Formula	Case	Method	Remark	Indium 3d core-level binding energy minus its mean value in the film without defects [eV]
amorphous In2O3	In atom (neighbours O at 2.10, 2.12, 2.13 and 2.23 Å; H at 1.84 Å; nearest metal In at 3.14 Å; 1.84 Å from the defect) at interstitial H (charge -1; as H on metal; nearest metals In at 1.8 Å, In at 2.0 Å, In at 3.1 Å, In at 3.2 Å and In at 3.2 Å)	HSE06 ΔSCF on r2SCAN geometries	not checked against measurements; a learned potential made the glass; usually not the lowest form at this charge; without the cell's charged background, about 0.2 eV higher per unit of positive charge	-0.29
amorphous In-Zn-O with In:Zn = 2:1	In atom (neighbours O at 2.07, 2.12, 2.15 and 2.18 Å; H at 1.84 Å; nearest metal Zn at 3.23 Å; 1.84 Å from the defect) at an O vacancy holding two H (charge 0; as two H on metals; the missing O was bonded to 3 In and 1 Zn; nearest metals In at 2.0 Å, In at 2.1 Å, In at 2.4 Å, Zn at 2.7 Å and In at 3.3 Å)	r2SCAN ΔSCF	not checked against measurements; a learned potential made the glass	0.06
amorphous 2:1:1 indium-gallium-zinc oxide	In atom (neighbours O at 2.14, 2.16, 2.16, 2.18 and 2.20 Å; H at 1.92 Å; nearest metal Zn at 2.86 Å; 1.92 Å from the defect) at an O vacancy holding one H (charge +1; as H on metal; the missing O was bonded to 3 In and 1 Zn; nearest metals In at 2.0 Å, Zn at 2.0 Å, In at 2.3 Å, In at 2.4 Å and Ga at 3.2 Å)	LAK ΔSCF on r2SCAN geometries	not checked against measurements; a learned potential made the glass; without the cell's charged background, about 0.2 eV higher per unit of positive charge	-0.27
amorphous In-Ga-Zn oxide (In:Ga:Zn = 3:2:1)	In atom (with a share of the trapped electrons; neighbours O at 2.21, 2.29, 2.35, 2.39 and 2.44 Å; nearest metal In at 3.02 Å; 3.25 Å from the defect) at an O vacancy holding one H (charge -1; as H on metal; the missing O was bonded to 2 In, 1 Ga and 1 Zn; nearest metals Zn at 1.8 Å, Ga at 2.0 Å, In at 2.2 Å, In at 2.6 Å and In at 3.3 Å)	HSE06 ΔSCF on r2SCAN geometries	not checked against measurements; a learned potential made the glass; it may ionize in a larger cell; metals trap two of the electrons, and in HSE06 such forms are almost never as stable as charge +1; includes a lasting rearrangement of the glass; without the cell's charged background, about 0.2 eV higher per unit of positive charge	-0.29
amorphous InGaZnO4 (cooled at 3 K/ps)	In atom (with a share of the trapped electrons; neighbours O at 2.05, 2.20 and 2.29 Å; H at 1.79 Å; nearest metal In at 2.85 Å; 1.79 Å from the defect) at an O vacancy with one H 2.9 Å away (charge -1; as H on metal; the missing O was bonded to 3 In; the metals nearest to the vacant site are In at 1.9 Å, In at 1.9 Å, In at 2.0 Å, Zn at 2.9 Å and Ga at 3.5 Å)	LAK ΔSCF on r2SCAN geometries	not checked against measurements; a learned potential made the glass; metals trap two of the electrons, and in HSE06 such forms are almost never as stable as charge +1; includes a lasting rearrangement of the glass; without the cell's charged background, about 0.2 eV higher per unit of positive charge	-0.28
amorphous 5:1:3 indium-gallium-zinc oxide	In atom (neighbours O at 2.01, 2.09, 2.13, 2.14 and 2.32 Å; nearest metal In at 3.13 Å; 2.61 Å from the defect) at interstitial H (charge +1; as a hydroxyl; nearest metals Zn at 2.6 Å, In at 2.6 Å, In at 2.7 Å, In at 2.7 Å and In at 2.8 Å)	HSE06 ΔSCF on r2SCAN geometries	not checked against measurements; a learned potential made the glass; without the cell's charged background, about 0.2 eV higher per unit of positive charge	0.24